the gas-phase conversion of SiHCl$_2$F to SiCl$_2$F$_2$ via protonolysis by HF with release of H$_2$ was studied in ωB97M-V//ωB97X-D3(BJ), where its Eckart κ(T) for the highest transition state at T = 100 °C equals 2.4, its Eckart κ(T) for the highest transition state at T = 200 °C equals 1.7, its Eckart κ(T) for the highest transition state at T = 300 °C equals 1.4 and its Eckart κ(T) for the highest transition state at T = 400 °C equals 1.3.
the gas-phase protolysis Ru(acac)3 + HI → Ru(acac)2I + Hacac (Hacac: acetylacetone (enol), acac: acetylacetonate) was studied in ωB97M-V//ωB97X-D3(BJ), where its Eckart κ(T) for the highest transition state at T = 100 °C equals 1, its Eckart κ(T) for the highest transition state at T = 200 °C equals 1, its Eckart κ(T) for the highest transition state at T = 300 °C equals 1 and its Eckart κ(T) for the highest transition state at T = 400 °C equals 1.
WO(OH)2F2 + H2O → WO(OH)3F + HF (gas-phase protonolysis) was studied in ωB97M-V//ωB97X-D3(BJ), where its Eckart κ(T) for the highest transition state at T = 100 °C equals 1, its Eckart κ(T) for the highest transition state at T = 200 °C equals 1, its Eckart κ(T) for the highest transition state at T = 300 °C equals 1 and its Eckart κ(T) for the highest transition state at T = 400 °C equals 1.
Within ωB97M-V//ωB97X-D3(BJ), the gas-phase ligand exchange RuOF4 + AlI3 → RuOF3I + AlFI2 is found to have an Eckart κ(T) for the highest transition state at T = 100 °C of 1, an Eckart κ(T) for the highest transition state at T = 200 °C of 1, an Eckart κ(T) for the highest transition state at T = 300 °C of 1 and an Eckart κ(T) for the highest transition state at T = 400 °C of 1.